Simulation summary

Crystal & Space group & Method & E$_{f}$ [eV/atom] \\
\hline
Mo4Fe2C & Fd-3m & PBE & 0.0 \\